Computed values

Compound	Space group	System	Method	Remark	Cell volume per atom [A^3/atom]
Al2AsGaInN3	No. 6	-	r2SCAN meta-GGA	-	14.3
Hf2CrAuC	P4/mmm	at 4 GPa	r2SCAN+rVV10	-	15.0
Bi4SeTe5	R-3m	-	GFN1-xTB (tight binding)	-	29.4
Cd2SiO4	Pbam	-	HISS	-	10.6
Al2GaN3	No. 71	P = 6 GPa	DFT-LDA	-	8.4
NaCaP	P4/nmm	-	r2SCAN meta-GGA	-	28.3
AgCa2NRh	No. 123	-	DFT (PBEsol)	-	18.6
HgMg2Zr2	No. 139	-	revTPSS	-	21.5
GaLa2Pt	No. 38	-	r2SCAN meta-GGA	-	26.5
Al5Sb3Se3	No. 25	-	r2SCAN+SOC	-	28.4
AlNOZn	No. 26	-	PET-MAD-S 1.6 (machine-learned potential)	-	11.0
Pb2BiSbSe5	Cm	-	HISS	-	31.0
Br2ClI3KRbZr	No. 1	-	DFT (PBEsol)	-	36.5
Cd2Te3Zn	No. 156	-	PET-MAD-S 1.6 (machine-learned potential)	-	32.9
Fe6PbSi	P4/mmm	-	DFT (PBEsol)	-	12.1
NbRhCoNi3	R3m	-	PET-OMat-S (machine-learned potential)	not the ground state	12.3